Computed values

Crystal  Space group  expt.  Method  Remark  Formation energy [eV per atom]
Hf₆PdSn  P3  -  PBEsol  -  -0.31
S₄Se₄Sn₃W  Pm  -  SCAN+rVV10  doubtful: it includes the strain energy of another functional's geometry  -0.38
TiRhPtZn  I-4m2  -  HSE06  doubtful: it includes the strain energy of another functional's geometry  -0.93
BiGa₂O₆Sc  P3̄  -  LDA  doubtful: it includes the strain energy of another functional's geometry  -2.39
BaAuSn  P63/mmc  -  HSE06  doubtful: it includes the strain energy of another functional's geometry  -0.68
Cd2Al2S4Se  P-3m1  -  HSE06+D3(BJ)  doubtful: it includes the strain energy of another functional's geometry  -0.97
CoNi₅PdPt  P4/mmm  -  PET-OMat-S (machine-learned potential)  -  0.00
Al₃As₄In₃P₂  Cm  -  PBEsol  -  -0.32
Nb₃Pt₈V  Immm  -  TM  doubtful: it includes the strain energy of another functional's geometry  -0.58
BiNO2F6  Cmmm  -  rev-vdW-DF2  -  -1.39
Cs2SeO3  P321  -  PBEsol  -  -1.54
Ga₃Mg₂Ni  R3̄m  -  SevenNet-l3i5 (machine-learned potential)  -  -0.26
Pd₇Ta  Fm3̄m  -  r2SCAN  -  -0.26
CoPTe  P2₁3  -  HSE06  -  -0.29
palladium monoselenide  P6₃mc  -  r²SCAN+rVV10  -  -0.09
Na2Pt4SeS5  Cm  -  PET-OMat-S (machine-learned potential)  -  -0.62
NiPd3InBi  P3m1  -  OFR2  -  -0.18
BaHO₂V  P4/mmm  -  N12  doubtful: it includes the strain energy of another functional's geometry  -1.85
Ge₃Rb₂Te₅  C2/m  -  PET-MAD-S 1.6 (machine-learned potential)  -  -0.48
As₃SSc₄  Cmmm  -  HSE06  -  -1.74
Al₂In₃P₃Sb₂  Imm2  -  r²SCAN+D3(BJ)  doubtful: it includes the strain energy of another functional's geometry  -0.32
Ag2SbScSe4  Ama2  -  PBEsol  -  -0.44
Co₂FePd  P4/mmm  -  WC  doubtful: it includes the strain energy of another functional's geometry  0.04
LuO₇Si₂Y  C2  -  BLYP  doubtful: it includes the strain energy of another functional's geometry  -3.27
Mo2Pt2Se7Te  P3m1  -  MS0  doubtful: it includes the strain energy of another functional's geometry  -0.27
MgPd₂SrZn  I4̄m2  -  r²SCAN+SOC  -  -0.57
Zr5Tl  P-62m  -  AM05  doubtful: it includes the strain energy of another functional's geometry  -0.03
Nb2Ir3  I4/mmm  -  PBEsol  -  -0.32
NbS₄Ta  P6̄m2  -  rev-vdW-DF2  -  -1.20
Ca₃Te₄Y  Cmmm  -  r2SCAN  -  -1.81
AuKSe  Cmcm  -  RPA@r²SCAN  -  -0.80
tristrontium aluminate  I4/mmm  Sr3Al2O6 (Pa-3): formation enthalpy = -844.79 kcal/mol (298 K)  HSE06  doubtful: it includes the strain energy of another functional's geometry  -3.02